Calculations on a Ga atom (bonded to 4 O; 2.91 Å from the defect) at interstitial H (charge -1; as H on metal; nearest metals In at 1.8 Å, Ga at 2.5 Å, Ga at 2.7 Å, Ga at 2.9 Å and Ga at 3.0 Å) in amorphous In-Ga oxide (In:Ga = 1:5) with DFT (r2SCAN) (remark: such values missed their lab check; a learned potential made the glass; usually not the lowest form at this charge) yield a C_Q(⁷¹Ga) of 10.8 MHz and a quadrupolar asymmetry parameter η<sub>Q</sub> of 0.59.